Simulation summary

tetragonal AuAg<sub>2</sub>Sr<sub>5</sub> in #140; r²SCAN; formation enthalpy: -0.34 eV/atom
tetragonal YLaS<sub>2</sub>F<sub>2</sub> in #99; r²SCAN; formation enthalpy: -3.37 eV/atom
tetragonal Ra<sub>2</sub>H<sub>2</sub>Te in #139; r²SCAN+rVV10; formation enthalpy: -1.15 eV/atom
orthorhombic Fe<sub>2</sub>MgB<sub>6</sub> in #71; r²SCAN; formation enthalpy: -0.16 eV/atom
triclinic C<sub>10</sub>H<sub>18</sub>N<sub>2</sub>O<sub>7</sub>Zn in #2; r²SCAN+rVV10; formation enthalpy: -0.58 eV/atom
orthorhombic YLaSi<sub>3</sub> in #63; r²SCAN; formation enthalpy: -0.78 eV/atom
monoclinic TmNa<sub>2</sub>SbTe<sub>4</sub> in #10; r²SCAN+rVV10; formation enthalpy: -1.03 eV/atom
monoclinic Rh<sub>2</sub>Ca<sub>2</sub>As in #15; r²SCAN; formation enthalpy: -0.81 eV/atom
tetragonal AgCs<sub>5</sub>O<sub>2</sub>Se in #123; r²SCAN+rVV10; formation enthalpy: -1.15 eV/atom
tetragonal HfSiP in #129; r²SCAN; formation enthalpy: -0.82 eV/atom
monoclinic CrMg<sub>5</sub>Se<sub>6</sub> in #12; r²SCAN; formation enthalpy: -1.30 eV/atom
tetragonal Ag<sub>3</sub>PdBa<sub>2</sub>Sb<sub>4</sub> in #115; r²SCAN+rVV10; formation enthalpy: -0.61 eV/atom